compound & space group & system & method & remark & result \\
\hline
Ge2Sb4S3Te5 & Cm & neutral S-on-Sb antisite (next to 3 S and 3 Te), 42-atom cell & DFT-HSE06 & - & calculated HOMO-LUMO gap 0.000 eV \\
AlPd11Sn4 & P4/mmm & middle pair & DFT-HSE06 & - & calculated HOMO-LUMO gap 0.000 eV \\
trigonal SrMoF6 & P312 & - & LC-ωPBE & - & calculated HOMO-LUMO gap 8.566 eV; largest atomic spin magnetic moment 1.302 Bohr magnetons \\
SrPb2Ti3O9 & Pm & neutral Pb vacancy (site 1 of 2), 30-atom cell & evGW0@r²SCAN & - & calculated HOMO-LUMO gap 1.773 eV \\
Li5PS & P4/mmm & Ge substituting for P, 1 in 8 & AM05 & - & calculated HOMO-LUMO gap 0.000 eV \\
AcPtI & - & neutral V_Pt in a sheet, 24-atom supercell & DFT-PBEsol & - & calculated HOMO-LUMO gap 0.033 eV \\
rhombohedral Al8PAs7 & R3 & neutral P_i, 64-atom supercell & DFT-PBEsol & - & calculated HOMO-LUMO gap 0.022 eV \\
orthorhombic LaAsS & Pnma & Se_S, 1 of 8 replaced & r²SCAN+D3(BJ)-ATM & - & calculated HOMO-LUMO gap 0.000 eV \\
2H-YCuO2 & P63/mmc & Br substituting for O, 1 in 16 & GW (G0W0@r²SCAN) & - & calculated HOMO-LUMO gap 1.180 eV \\
orthorhombic Al7P6As & Imm2 & neutral Al_P (site 2 of 3), 28-atom supercell & DSH & doubtful: the moment doesn't fit the electron count, so bands are partly filled on this k-mesh & calculated HOMO-LUMO gap 0.000 eV; total magnetization of the cell 1 Bohr magnetons; largest atomic spin magnetic moment 0.117 Bohr magnetons \\
2H-WTe2 & P63/mmc & Se substituting for W, 25% Se & LDA (VWN) & - & calculated HOMO-LUMO gap 0.000 eV \\
triclinic MgCd2Se3 & P1 & Bi_Se (site 1 of 6), 1 of 12 replaced & DFT-PBEsol & doubtful: the moment doesn't fit the electron count, so bands are partly filled on this k-mesh & calculated HOMO-LUMO gap 0.000 eV \\
stannite Cu2CdSnTe4 & - & Se_Te, 1 of 16 replaced & M06-HF & - & calculated HOMO-LUMO gap 5.491 eV \\
trigonal W2SSe3 & P3m1 & neutral W_i, 48-atom supercell & DFT (LDA) & - & calculated HOMO-LUMO gap 0.000 eV \\
monoclinic MoInO4 & P21/c & N_O (site 1 of 4), 1 of 32 replaced & r²SCANh & - & calculated HOMO-LUMO gap 1.322 eV; total magnetization of the cell 7 Bohr magnetons; largest atomic spin magnetic moment 0.591 Bohr magnetons \\
monoclinic HfSn3S2Se6 & Pm & Te_S (next to 3 Sn), 1 of 8 replaced & r²SCAN+D3(BJ) & - & calculated HOMO-LUMO gap 0.044 eV \\